* monoclinic AlMgF5 in C2/c: DFT-r2SCAN B_0 96 GPa
* monoclinic TiGe2O6 in C2/c: DFT-r2SCAN B_0 96 GPa
* cubic K2LiAlF6 in Fm-3m: DFT-r2SCAN B_0 58 GPa
* tetragonal Ru4La2Ge3P in P4mm: DFT-r2SCAN B_0 124 GPa